compound, space group, case, theory, remark, result
zircon (ZrSiO4), -, "pair made of a vacancy on the oxygen sublattice and lanthanum substituting for zirconium, in its lowest form at each charge", r2SCAN meta-GGA, not checked against measurements, "relaxation volume (charge -2, Fermi level at the valence band top) 14.8 Å³; relaxation volume (charge -2, Fermi level at the conduction band bottom) 6.0 Å³"
alpha-quartz SiO2, #154, "pair made of zirconium substituting for silicon and zirconium substituting for silicon, charge +1, spin 1/2, about C1 symmetry, nucleus: Si with 4 O at 1.61 Å, 4.24 Å from the atom with the most spin", DD-PBE0 on HSE06 geometries, -, net spin on the atom (in its Voronoi cell) 0.000 electrons
HfO2, #29, "pair made of a vacancy on the oxygen sublattice and zirconium substituting for hafnium, charge -1, spin 1/2, on the O site with 4 Hf at a mean 2.18 Å, about C1 symmetry, nucleus: Hf with 6 O at 2.05 to 2.22 Å, 3.22 Å from the atom with the most spin", DD-PBE0 on HSE06 geometries, "hardly checked against measurements for such a metal; the electron may be partly the host's own; the orbital term is left out, and may be large; the isotropic part lacks core polarization", isotropic ¹⁷⁷Hf hyperfine coupling a 3.03 MHz; axial ¹⁷⁷Hf hyperfine coupling b (A∥ = a + 2b) 4.53 MHz
"amorphous multicomponent oxide with In, Ga and Zn cations in a mole ratio of 1:3:6", -, "O atom (bonded to 1 In, 1 Ga and 1 Zn; 3.34 Å from the defect) at interstitial H (charge -1; as a hydroxyl; nearest metals Zn at 2.4 Å, Zn at 2.4 Å, Ga at 2.6 Å, In at 2.7 Å and Ga at 3.0 Å)", HSE06 on r2SCAN geometries, "such values missed their lab check; a learned potential made the glass; metals trap two of the electrons, and in HSE06 such forms are almost never as stable as charge +1; includes a lasting rearrangement of the glass", quadrupole coupling C_Q of ¹⁷O 4.75 MHz